Computed values

Within r²SCAN on r²SCAN+rVV10 geometries, the reaction Si-O + H2O → Si-OH + H-O of one molecule with one Si-O bond in amorphous SiOCN containing 11 atomic percent hydrogen (modeled as Si$_{40}$O$_{40}$N$_{18}$C$_{10}$H$_{14}$) (at a single typical bond 1.63 Å long, where the attacked Si has 2 Si–O, 1 Si–N and 1 Si–C bonds and the leaving O has 2 O–Si bonds 126° apart) (remark: the same calculation in r2SCAN+rVV10 missed its lab check on reaction energies; the glass is a bond-switching model; the attacked bond doesn't fully break) is found to have a reaction energy relative to the gas-phase molecule and the pristine glass (negative = exothermic) of 1.10 eV. Within transition-state theory on r²SCAN+rVV10, the reaction O-H* + AlMe3 → O-AlMe2* + CH4 (first ligand exchange) on hydroxylated anatase TiO$_{2}$(001) with 4.7 terminal OH/nm² (1.28 nm² surface cell) (remark: this method missed its lab check on barriers) is found to have a base-10 logarithm of the rate constant (s⁻¹) at 100 °C, with the adsorbed state as the initial state of 9.2, a base-10 logarithm of the rate constant (s⁻¹) at 200 °C, with the adsorbed state as the initial state of 9.9, a base-10 logarithm of the rate constant (s⁻¹) at 300 °C, with the adsorbed state as the initial state of 10.4 and a base-10 logarithm of the rate constant (s⁻¹) at 400 °C, with the adsorbed state as the initial state of 10.7. a slab model of the monoclinic Hf$_{0.5}$Zr$_{0.5}$O$_{2}$ ($\bar{1}$01) surface (P21/c, free-standing, 8 cation layers) (clean slab, biaxial strain ε = -3%, Hf planes alternating with Zr planes) was studied in one-shot HSE06 on r²SCAN+rVV10 orbitals and geometries (remark: not checked against measurements; the k-mesh can miss a band edge), where its electron affinity (EA) based on the bulk conduction band edge, averaged over the top and bottom surfaces equals 2.18 eV. Within scalar-relativistic PBE0, the Sr–Au pair (neutral atoms, isolated) (lowest electronic state found, relative to the separated-atom limit) (remark: not checked against measurements) is found to have a pair interaction energy at an interatomic distance of 1.4 Å of 42.33 eV, a pair interaction energy at an interatomic distance of 1.5 Å of 27.53 eV, a pair interaction energy at an interatomic distance of 1.6 Å of 17.74 eV, a pair interaction energy at an interatomic distance of 1.8 Å of 6.813 eV, a pair interaction energy at an interatomic distance of 2 Å of 1.776 eV and a pair interaction energy at an interatomic distance of 2.2 Å of -0.639 eV. An N atom (in C4H14N3Zr; bonded to 2 C and Zr; one of 2 alike) of the adsorbed product of the step O-Zr(NMe2)3* + NH3 → O-Zr(NH2)(NMe2)2* + HNMe2 (earlier: Zr(NMe2)4 binds at O-H and loses NMe2 as HNMe2) on α-cristobalite SiO$_{2}$(101) with 4.9 Q³ silanols/nm² (θ = 0.61 nm⁻²) was studied in PBEsol ΔSCF on r²SCAN+rVV10 geometries (remark: not checked against measurements; the product may have lower forms), where its N 1s XPS chemical shift referenced to nitrogen bonded to 2 C and Zr in gaseous tetrakis(dimethylamido)zirconium(IV) equals 0.18 eV. Within HSE06 on r²SCAN geometries, an O atom (bonded to 4 Zn; 2.88 Å from the defect) at interstitial H (charge +1; as a hydroxyl; nearest metals Zn at 2.3 Å, Zn at 2.4 Å, Zn at 2.5 Å, Zn at 2.7 Å and Zn at 2.7 Å) in amorphous gallium-zinc oxide (1:5 Ga:Zn) (remark: such values missed their lab check; a learned potential made the glass; includes a lasting rearrangement of the glass) is found to have a ¹⁷O QCC (C_Q) of 1.83 MHz. the N_O defect in a-In-Ga-Zn-O with a cation ratio of In:Ga:Zn = 2:1:1 (O site, d(O–Zn) = 1.99, 2.02 Å and d(O–In) = 2.15, 2.17 Å in the pristine structure) was studied in HISS (remark: a learned potential made the glass; not checked against measurements, and a related check on crystals missed; a single hole may be bound too weakly; one site in one model), where its correlation energy U including structural relaxation equals 0.76 eV. the silylation channel of the gas-phase TaI$_{5}$ + Si$_{2}$H$_{6}$ reaction leading to Ta(SiH$_{3}$)I$_{4}$ + SiH$_{3}$I was studied in PBE0-D3(BJ) on a saddle from the learned potential OrbMol-v2 (remark: not checked against measurements; DFT didn't confirm this saddle), where its saddle-point electronic energy on the singlet PES relative to the reactant asymptote equals 95.5 kJ mol⁻¹. Within r²SCAN+rVV10, OH adsorption on the pristine TiN(111) slab with Ti termination (non-dissociative adsorption, θ = 1.08 nm⁻²) (remark: the slab's magnetism is unchecked; the slab's magnetism is probably much exaggerated; at best metastable, as a reacted form is lower in r2SCAN+rVV10) is found to have a net Bader charge of the adsorbate of -0.78 e, a change in surface work function due to the adsorbate of -0.41 eV and an unsigned net spin moment of the adsorbate by Hirshfeld population analysis of 0.06 μB. Within RPBE//rev-vdW-DF2, Co(CH3NC(CH3)NCH2) adsorbed on Co(0001) (remark: the same calculation in rev-vdW-DF2 missed its lab check) is found to have a formation energy referenced to solid Co and gas-phase CH$_{4}$, NH$_{3}$ and H$_{2}$ of 6.33 eV. Within r²SCAN ΔSCF, a Zn atom (neighbours O at 1.92, 2.08 and 2.13 Å; H at 1.63 Å; nearest metal Ga at 3.14 Å; 1.63 Å from the defect) at interstitial H (charge -1; as H on metal; nearest metals Zn at 1.6 Å, Ga at 1.9 Å, Zn at 2.7 Å, Zn at 3.0 Å and Zn at 3.6 Å) in amorphous InGaZnO$_{4}$ (a-InGaZnO$_{4}$) (remark: not checked against measurements; a learned potential made the glass; usually not the lowest form at this charge; without the cell's charged background, about 0.2 eV higher per unit of positive charge) is found to have a Zn 2p binding energy relative to the average for zinc in the defect-free film of 0.07 eV. Within ωB97X-D3(BJ), an intermediate structure in the gas-phase conversion of RhCl(PF3) and SiH2Cl2 into Rh(SiH2Cl)Cl2(PF3) by oxidative addition (triplet, with both the old and the new bonds, off the path) is found to have an entropy relative to the separated reactants at 298 K and 1 bar of -154.9 J/(mol K), an internuclear distance R(Rh–H) of the additional bond between the two reactant fragments of 1.81 Å, a Mayer bond order of the additional Rh–H bond between the two reactants of 0.30, a Hirshfeld charge of the first reactant fragment of -0.09 e and a net spin population on the first reactant fragment of 1.80. Within r²SCAN+rVV10, the coherent Mg/TaC(100) film-substrate system, with Mg strained to the bare substrate is found to have an in-plane misfit strain with respect to fcc (100) of the same atomic volume (positive in tension) of -0.6 %. V_O defect in the interface region of a-HfO$_{2}$ on a-InGaZnO$_{4}$ (mixed Ga/In/Zn coordination (1/1/1), 2.7 Å inside a-InGaZnO$_{4}$ from interface 1) was studied in HSE06 (remark: one site in one model; one charge is only metastable; the glass itself may hold the carrier; a lower structure may be missing; this method missed its lab check), where its Fermi level above the amorphous InGaZnO$_{4}$ VBM at which charge states +2 and +1 have equal formation energy equals 2.99 eV, its thermodynamic transition level (+2/+1), energy below the conduction band minimum of amorphous InGaZnO$_{4}$ equals -0.37 eV, its Fermi level above the amorphous HfO$_{2}$ VBM at which charge states +2 and +1 have equal formation energy equals 2.74 eV, its thermodynamic transition level (+2/+1), energy below the conduction band minimum of amorphous HfO$_{2}$ equals 2.81 eV, its Fermi level above the amorphous InGaZnO$_{4}$ VBM at which charge states +2 and 0 have equal formation energy equals 2.72 eV and its thermodynamic transition level (+2/0), energy below the conduction band minimum of amorphous InGaZnO$_{4}$ equals -0.10 eV. Within ωB97M-V//ωB97X-D3(BJ), removal of one neutral fluorine atom from gaseous TaF$_{2}$(NH$_{2}$)⁻ to leave TaF(NH$_{2}$)⁻ (remark: not checked against measurements; a ground state's spin is unsure) is found to have a reaction energy for dissociation at 0 K of 6.35 eV. the silylation channel of the gas-phase GaF$_{3}$ + SiH$_{4}$ reaction leading to Ga(SiH$_{3}$)F$_{2}$ + HF was studied in CCSD(T)//ωB97X-D3(BJ) (remark: not checked against measurements; its basis overbinds saddles with such heavy atoms, so the barrier is probably too low), where its activation enthalpy ΔH‡ at 298 K for the singlet pathway from isolated reactants equals 118.6 kJ mol⁻¹. Within RPBE ΔSCF on r²SCAN+rVV10 geometries, an O atom (bonded to Ru) of intact adsorbed RuO4 on bare Mo(110) surface (θ = 0.89 nm⁻²) (remark: not checked against measurements; partly dissociated, with a bond stretched by over 18%; at best metastable, as a reacted form is lower; a charge-transfer final state, so the main line may lie higher) is found to have an O 1s binding energy plus the adsorbate-free surface's work function minus the 1s binding energy of O bonded to Ru in gaseous RuO$_{4}$ of -4.68 eV. MgO with the sodium chloride structure (R$\bar{3}$m film in (111) orientation, strained -1% along both in-plane directions) was studied in PBEsol (remark: not checked against measurements), where its lowest Γ-point optical phonon frequency (16-atom cell, no LO-TO splitting) equals 281 cm⁻¹ and its frequency of the highest zone-center optical mode (16 atoms per cell, no LO/TO splitting) equals 571 cm⁻¹. the reaction 3 Al(C2H5)3(g) + RhF6(g) → RhAl(s) + 2 AlF3(g) + 9 C2H4(g) + 9/2 H2(g) was studied in ωB97M-V with measured sublimation enthalpies and rev-vdW-DF2's formation energy of the solid (remark: this method missed its lab check), where its Δ$_{r}$H(298 K) equals -12.76 eV. Interstitial O in Ir [Fm-3m] (most stable site, O next to 4 Ir, O taken from H2O with release of H2) was studied in r2SCAN (remark: this method missed its lab check on heats of solution), where its solution energy E$_{sol}$ excluding zero-point energy equals 4.72 eV and its dissolution energy including zero-point vibrational energy equals 4.54 eV. Within r²SCAN ΔSCF on r²SCAN+rVV10 geometries, an F atom (bonded to Cl, and to Al of the surface) of intact adsorbed ClF3 on a-Al$_{2}$O$_{3}$ with OH coverage of 7.2 nm⁻² (θ = 0.90 nm⁻²) (remark: not checked against measurements; one small patch, and a learned potential made the glass; the surface is metastable, as it has a lower form; at best metastable, as a reacted form is lower) is found to have an E$_{B}$(F 1s) − E$_{B}$(F 1s of gaseous ClF$_{3}$, site bonded to Cl at 1.71 Å) of -2.55 eV, an initial-state part of the F 1s shift (relative to F bonded to Cl in gaseous ClF3, 1.71 Å from its heavy neighbour) of -1.00 eV and a final-state (screening) part of the F 1s shift (relative to F bonded to Cl in gaseous ClF3, 1.71 Å from its heavy neighbour) of -1.55 eV. The shifted (110) APB in BAs [F$\bar{4}$3m, No. 216] was studied in LDA on r²SCAN geometries (remark: not checked against measurements), where its fault energy per unit area equals 1569 mJ/m². Within PBEsol (partly with r²SCAN force constants) + T-matrix and Boltzmann transport, interstitial As (As$_\text{i}$) in c-BN (defect charge +3, concentration 1e20 cm⁻³, carrier-phonon scattering not included) (remark: the same calculation in r2SCAN missed its lab check on dopants that give free carriers; the defect's scattering is probably a little low) is found to have a lattice thermal conductivity κ$_{L}$ at 300 K for a boundary mean free path of 20 nm of 46.5 W/(m·K), a lattice thermal conductivity κ$_{L}$ at 300 K for a boundary mean free path of 100 nm of 89.3 W/(m·K) and a lattice thermal conductivity κ$_{L}$ at 300 K for a boundary mean free path of 1000 nm of 133 W/(m·K). Within r²SCAN+rVV10, N2H4 adsorbed on bare cubic TaN(100), distorted (coverage 0.65 per nm², intact) (remark: the thin slab distorts; the surface is metastable, as it has a lower form) is found to have a net Bader charge of the adsorbate of 0.04 e and a change in surface work function due to the adsorbate of -0.74 eV.